DFT results

TiSi2O6 in non-crystalline form, one Ar atom, at one cell's bottleneck, in a ring of 2 Ti, 4 Si and 6 O atoms, centred 1.86 Å from the nearest atom of the undisturbed glass, closest contact Ar to O 2.66 Å; PBE0-D3(BJ) on r²SCAN+rVV10 geometries (remark: not checked against measurements; a learned potential made the glass); permeation barrier (highest point on the lowest-barrier path through the glass, relative to the free gas) 1.43 eV; energy barrier for diffusion along the easiest path through the glass (highest point minus lowest-energy site) 1.67 eV
Y2Si2O7 in non-crystalline form, one He atom, at one cell's bottleneck, in a ring of 2 Y, 2 Si and 4 O atoms, centred 1.67 Å from the nearest atom of the undisturbed glass, closest contact He to O 2.11 Å; rev-vdW-DF2 on r²SCAN+rVV10 geometries (remark: not checked against measurements; a learned potential made the glass); permeation barrier (highest point on the lowest-barrier path through the glass, relative to the free gas) 1.38 eV; energy barrier for diffusion along the easiest path through the glass (highest point minus lowest-energy site) 1.34 eV